Within r2SCAN, a neutral Fe-site vacancy (VFe) in D03 FeCo3 (Fe-rich) is found to have a defect formation enthalpy ΔH_f of 1.95 eV.
A neutral vanadium-site vacancy (v_V) in B2 VRu (V-rich) was studied in r2SCAN, where its defect formation enthalpy ΔH_f equals 1.43 eV.
Within r2SCAN, a neutral Hf-site vacancy (VHf) in tetragonal Hf3GeO8 (space group I-42m, #121) (site 4d at 0 0.5 0.25, Hf-rich) is found to have a defect formation enthalpy ΔH_f of 16.20 eV.
Within r2SCAN, a neutral Se vacancy in GaMo4Te4Se4 (space group F-43m) (Se-rich) is found to have a defect formation enthalpy ΔH_f of 3.94 eV.
A neutral Se-site vacancy (VSe) in trigonal TlPd2Se3 (space group P-3m1, #164) (Se-rich) was studied in r2SCAN, where its defect formation enthalpy ΔH_f equals 1.99 eV.
A neutral Sr-site vacancy (VSr) in tetragonal SrCuSeF (space group P4/nmm, #129) (Sr-rich) was studied in r2SCAN, where its defect formation enthalpy ΔH_f equals 5.23 eV.
Within r2SCAN, a neutral Ru-site vacancy (VRu) in hexagonal YRu2 (space group P6_3/mmc, #194) (site 6h at 0.83 0.66 0.25, Ru-rich) is found to have a defect formation enthalpy ΔH_f of 1.72 eV.
A neutral B-site vacancy (VB) in hexagonal Y3Ni13B2 (space group P6/mmm, #191) (B-rich) was studied in r2SCAN, where its defect formation enthalpy ΔH_f equals 1.52 eV.
Within r2SCAN+rVV10, a neutral Cs-site vacancy (VCs) in tetragonal Cs2AuBr (space group P4/mmm, #123) (Cs-rich) is found to have a defect formation enthalpy ΔH_f of 3.78 eV.
Within r2SCAN, a neutral Sr vacancy in Sr3Au8Ge3 (space group Pnnm) (site 4g at 0.01 0.3 0, Sr-rich) is found to have a defect formation enthalpy ΔH_f of 3.22 eV.
A neutral Cu-site vacancy (VCu) in ε1-copper germanide (space group Pmmn, #59) (site 2a at 0.25 0.25 0.16, Cu-rich) was studied in r2SCAN, where its defect formation enthalpy ΔH_f equals 0.37 eV.
A neutral O-site vacancy (VO) in hexagonal strontium hexaaluminate (space group P6_3/mmc, #194) (site 4e at 0 0 0.15, O-rich) was studied in r2SCAN, where its defect formation enthalpy ΔH_f equals 6.97 eV.
A neutral Au vacancy in BaAu3In3 (space group Pmmn) (site 4e at 0.25 0.03 0.91, Au-rich) was studied in r2SCAN, where its defect formation enthalpy ΔH_f equals 1.00 eV.
Within r2SCAN+U, a neutral Mn-site vacancy (VMn) in spinel zinc manganite (Mn-rich) is found to have a defect formation enthalpy ΔH_f of 5.51 eV.
A neutral Rh-site vacancy (VRh) in cubic Laves phase YRh2 (Rh-rich) was studied in r2SCAN, where its defect formation enthalpy ΔH_f equals 2.44 eV.
Within r2SCAN, a neutral In-site vacancy (VIn) in CsCl-type PdIn (In-rich) (remark: ends as Pd on In's site beside a vacancy of Pd) is found to have a defect formation enthalpy ΔH_f of 0.94 eV.
Within r2SCAN, a neutral Si-site vacancy (VSi) in gittinsite (CaZrSi2O7) (Si-rich) is found to have a defect formation enthalpy ΔH_f of 13.64 eV.
A neutral Ta-site vacancy (VTa) in tetragonal TaPt9In2 (space group P4/mmm, #123) (Ta-rich) was studied in r2SCAN, where its defect formation enthalpy ΔH_f equals 3.88 eV.
A neutral Fe-site vacancy (VFe) in cubic LaFe4P12 (space group Im-3, #204) (Fe-rich) was studied in r2SCAN, where its defect formation enthalpy ΔH_f equals 3.11 eV.
Within r2SCAN, a neutral N-site vacancy (VN) in tetragonal Mg2SnSiN4 (space group I-42m, #121) (N-rich) is found to have a defect formation enthalpy ΔH_f of 3.29 eV.
A neutral Cu-site vacancy (VCu) in orthorhombic SrCuO2 (Cu-rich) was studied in r2SCAN, where its defect formation enthalpy ΔH_f equals 1.84 eV.
Within r2SCAN, a neutral Zr-site vacancy (VZr) in kappa-Zr9Mo4Fe (site 12k at 0.2 0.4 0.06, Zr-rich) (remark: ends as Fe on Zr's site beside a vacancy of Fe) is found to have a defect formation enthalpy ΔH_f of 1.58 eV.
Within r2SCAN, a neutral Ta-site vacancy (VTa) in cubic tantalum nitride (Ta-rich) (remark: Another defect let the crystal relax to a form that is 58 meV per atom lower, so the crystal is unstable at 0 K, and these numbers are for the undistorted form) is found to have a defect formation enthalpy ΔH_f of -1.75 eV.
A neutral S-site vacancy (VS) in tetragonal Al4C2SeS (space group I-4, #82) (S-rich) was studied in r2SCAN, where its defect formation enthalpy ΔH_f equals 4.67 eV.
A neutral Mg vacancy in Ba2MgMoO6 (space group Fm-3m) (Mg-rich) was studied in r2SCAN, where its defect formation enthalpy ΔH_f equals 8.98 eV.
Within r2SCAN, a neutral Sr-site vacancy (VSr) in orthorhombic SrNiN (space group Pnma, #62) (site 4c at 0.01 0.25 0.01, Sr-rich) is found to have a defect formation enthalpy ΔH_f of 3.26 eV.
Within r2SCAN, a neutral B vacancy in YB6 (space group Pm-3m) (B-rich) is found to have a defect formation enthalpy ΔH_f of 2.04 eV.
Within r2SCAN, a neutral Y-site vacancy (VY) in rhombohedral La3YO6 (space group R-3, #148) (site 3a at 0 0 0, Y-rich) is found to have a defect formation enthalpy ΔH_f of 13.00 eV.
Within r2SCAN+U, a neutral O-site vacancy (VO) in tetragonal AlMoO(PO4)2 (space group P4/ncc, #130) (site 4c at 0.25 0.25 0.48, O-rich) is found to have a defect formation enthalpy ΔH_f of 2.64 eV.
A neutral S-site vacancy (VS) in triclinic Cu4NiSi2S7 (space group P1, #1) (site 1a at 0.8 0.14 0.21, S-rich) was studied in r2SCAN, where its defect formation enthalpy ΔH_f equals 2.60 eV.
A neutral N-site vacancy (VN) in titanium nitride (N-rich) was studied in r2SCAN, where its defect formation enthalpy ΔH_f equals 3.05 eV.
A neutral C-site vacancy (VC) in triclinic C2H5KN3O4PS (space group P-1, #2) (site 2i at 0.29 0.5 0.36, C-rich) was studied in r2SCAN+rVV10 (remark: ends as another defect, in which one N atom has moved into the empty site), where its defect formation enthalpy ΔH_f equals 3.90 eV.